DFT results

Compound & Space group & Functional & Volume [Å³/atom] \\
\hline
GaB4As4Sb & I-4 & PET-OMAD-S (machine-learned potential) & 15.9 \\
Ca2MgIn3Zn8 & P-4m2 & PET-MAD-S 1.6 (machine-learned potential) & 19.7 \\
Sc6AsP2Sb3 & C2/m & rev-vdW-DF2 & 22.1 \\
Pd2P & Cmc2_1 & HSE06 & 14.4 \\
HfZrSn2Se8 & P-1 & r²SCAN+D3(BJ) & 26.4 \\
InAl2NP2 & Imm2 & HSE06 & 18.2 \\
FeRh4ZnPb2 & P4/mmm & PBEsol & 15.4 \\
Cs2K2CdAsP & R3m & LDA & 38.3 \\
KSrBr3 & Cmcm & SevenNet-l3i5 (machine-learned potential) & 37.0 \\
V6Cu3Ag & Amm2 & PET-OMat-S (machine-learned potential) & 13.5 \\
BaZnIn & C2/m & PBEsol & 27.6 \\
Cu3IrIn8 & Pm-3m & PBEsol & 20.6 \\